First-principles data

According to DD-PBE0, H_i in a-In-Zn-O (In:Zn = 1:2) (independent structural model 5 with 156 atoms) (remark: a learned potential made the glass; not checked against measurements) has a transition level below conduction band (+1/-1, between each charge's most stable site, counting only the hydride at -1) of -0.88 eV and a transition level below conduction band (+1/-1, between each charge's most stable site) of -0.50 eV. At the transition-state theory on r²SCAN+rVV10 level, an isolated Mo adatom on Ru(0001) covered with 0.25 ML of C (remark: not checked against measurements; the added element's arrangement is assumed; the prefactor is assumed, and may be tenfold off) shows a rate per path of hopping in the easiest direction (25 °C) of 1400 s⁻¹, a rate per path of hopping in the easiest direction (100 °C) of 160000 s⁻¹, a rate per path of hopping in the easiest direction (250 °C) of 3.5e+07 s⁻¹ and a rate per path of hopping in the easiest direction (400 °C) of 7.6e+08 s⁻¹. According to DFT-PBEsol, a free-standing 3.99 nm thick (110) film of CoAl [Pm3̄m, no. 221] (20 monolayers, 300 K, transport along [11̄0]) (remark: not checked against measurements) has a ballistic conductance per width (Fermi level shifted by -0.2 eV) of 19.2 G₀/nm, a ballistic conductance per width (Fermi level shifted by -0.1 eV) of 18.2 G₀/nm, a ballistic conductance per width (Fermi level shifted by +0.1 eV) of 23.2 G₀/nm and a ballistic conductance per width (Fermi level shifted by +0.2 eV) of 30.1 G₀/nm. According to PBEsol on r²SCAN geometries, silicon at the nitrogen position (Si_N) in TaN [P6̄m2, no. 187] (remark: not checked against measurements; may not be converged with the cell's size) has a solution energy (against bulk Si and N2) of 6.05 eV. At the PBEsol on HSE06 geometries level, the titanium-vacancy pair (Ti_Hf–V_O) in monoclinic HfO₂ (charge 0, spin 1, on the O site with 3 Hf at a mean 2.08 Å, about C1 symmetry, nucleus: O with 4 Hf at 2.10 to 2.30 Å, 6.01 Å from the atom with the most spin) shows an isotropic ¹⁷O hyperfine coupling a of -5.83 MHz, an axial ¹⁷O hyperfine coupling b (A∥ = a + 2b) of -0.59 MHz, a quadrupole coupling eQVzz/h of ¹⁷O of -0.98 MHz and a net spin on the atom (in its Voronoi cell) of 0.009 electrons. According to PBEsol + Boltzmann transport, LiRhGa₂ [Fm3̄m, no. 225] (remark: the same calculation in r2SCAN missed its lab check) has an electron mean free path at 295 K, as ρλ over the phonon-limited resistivity of 4.95 nm and a current-weighted electron mean free path at 295 K of 5.23 nm. According to DFT-HSE06, a Ge dangling bond (backed by two Ge and one O) with added OH near the interface of Al2O3 on Ge(001) (interface 1 (Al₂O₃ on the upper Ge(001) face), 0.8 Å into the Ge) (remark: one site in one model; the site was built around H, so may be tight; a lower structure may be missing; the passivant also bonds to other atoms; not checked against measurements) has a binding energy (positive if bound) relative to a free OH radical (charge 0 before and after) of 4.09 eV, a binding energy (positive if bound) relative to a free OH radical (Fermi level at the VBM of Ge) of 4.09 eV, a binding energy (positive if bound) relative to a free OH radical (Fermi level at mid-gap of Ge) of 3.86 eV and a binding energy (positive if bound) relative to a free OH radical (Fermi level at the CBM of Ge) of 3.52 eV. At the ωB97M-V//ωB97X-D3(BJ) level, the gas-phase dissociation BCl(NEtMe)⁺ → B(NEtMe) + Cl⁺ (remark: not checked against measurements) shows a dissociation energy at 0 K of 10.52 eV. At the DLPNO-CCSD(T)/CBS//B3LYP-D4 plus ωB97M-V/SMD solvation level, the conversion of H₂O and SiH₂(SiH₃)₂ to SiH(OH)(SiH₃)₂ and H₂ in an aqueous medium (1 M undissociated species in pure water, implicit solvent only) (remark: checked against only a few measurements) shows a Gibbs energy of reaction at 25 °C of -39.3 kJ/mol. According to r²SCAN+rVV10, a free-standing (011) slab of monoclinic (P21/c) ZrO₂ with 8 cation layers (3 × (O → NH) per face per cell, cell area 38 Å²) (remark: not checked against measurements) has a mean bond length of NH bound to 3 cations (at the surface) of 2.30 Å, a mean Bader charge of NH bound to 3 cations (at the surface) of -1.25 e, a mean bond length of NH2 bound to 2 cations (at the surface) of 2.33 Å, a mean Bader charge of NH2 bound to 2 cations (at the surface) of -0.63 e, a mean bond length of O bound to 3 cations (at the surface) of 2.13 Å and a mean Bader charge of O bound to 3 cations (at the surface) of -1.34 e. According to binary-encounter-Bethe (BEB) theory on Hartree-Fock orbitals with an ωB97M-V threshold, gaseous BMe3(AsH3) (name: (arsine)trimethylboron) (remark: not checked against measurements) has a total electron-impact ionization cross section at 12 eV of 0.393 Å², a total electron-impact ionization cross section at 15 eV of 1.90 Å², a total electron-impact ionization cross section at 20 eV of 5.89 Å², a total electron-impact ionization cross section at 30 eV of 11.3 Å², a total electron-impact ionization cross section at 50 eV of 15.3 Å² and a total electron-impact ionization cross section at 70 eV of 15.9 Å². At the scalar-relativistic LDA level, an isolated neutral K–K atom pair (lowest electronic state found, relative to the separated-atom limit) (remark: not checked against measurements) shows an interaction energy (1.8 Å apart) of 6.393 eV, an interaction energy (2 Å apart) of 3.165 eV, an interaction energy (2.2 Å apart) of 1.549 eV, an interaction energy (2.4 Å apart) of 0.702 eV, an interaction energy (2.6 Å apart) of 0.207 eV and an interaction energy (2.8 Å apart) of -0.119 eV.